Computed values

## SrAlSi (P-6m2), r2SCAN structure
LAK results
Sharvin conductance per unit area through the (0001) plane: 0.276 ×10¹⁵ S/m²
Sharvin conductance per unit area through the (10-10) plane: 0.399 ×10¹⁵ S/m²
Sharvin conductance per unit area through the (11-20) plane: 0.395 ×10¹⁵ S/m²
Sharvin conductance per unit area through the (10-11) plane: 0.365 ×10¹⁵ S/m²

## interstitial B at the Σ3 (112)[1-10] symmetric tilt grain boundary in L12 Al3Sc, most stable site, solute coverage of 1 atom per 1.64 nm²
r2SCAN results
nearest Al neighbour distance from the B solute: 2.12 Å
nearest Sc neighbour distance from the B solute: 2.65 Å
B solute Voronoi volume: 10.3 Å³

## hafnium oxide, O primary knock-on atom (PKA), monoclinic baddeleyite structure, axes a < b < c, β = 99°, bonded to 4 Hf, 192-atom cell at 0 K, kicked along [1 0.07 0.37], 61° from pointing at a bonded neighbour, on a line that passes 0.9 Å from the O atom 2.8 Å ahead, one trajectory after a recoil of 27.1 eV
r2SCAN molecular dynamics results
potential energy relative to the perfect crystal at 28.56 fs: 15.39 eV
potential energy relative to the perfect crystal at 42.1 fs: 14.30 eV
potential energy relative to the perfect crystal at 62.23 fs: 18.91 eV
potential energy relative to the perfect crystal at 95.34 fs: 19.37 eV
potential energy relative to the perfect crystal at 138.47 fs: 16.30 eV
potential energy relative to the perfect crystal at 210.56 fs: 14.30 eV

## amorphous Ga-Zn oxide (Ga:Zn = 1:1), Zn atom (with a share of the trapped electrons; neighbours O at 1.93, 2.08 and 2.14 Å; nearest metal Ga at 2.41 Å; 3.67 Å from the defect) at interstitial H (charge -1; as a hydroxyl; nearest metals Ga at 2.4 Å, Zn at 2.4 Å, Ga at 2.7 Å, Ga at 2.8 Å and Ga at 2.8 Å)
r2SCAN ΔSCF results
remark: not checked against measurements; a learned potential made the glass; metals trap two of the electrons, and in HSE06 such forms are almost never as stable as charge +1; includes a lasting rearrangement of the glass; without the cell's charged background, about 0.2 eV higher per unit of positive charge
Zn 2p XPS binding energy shift vs. the mean over Zn atoms in the defect-free film: -0.42 eV